compound; space group; method; result
PbS(111)/GaGeTe(0001) interface; -; r²SCAN+rVV10 with HSE06 band edges; conduction offset (film less substrate) 0.05 eV
CePd2Al2; P4/nmm; r²SCAN; width of hyperbolic range 0.00 eV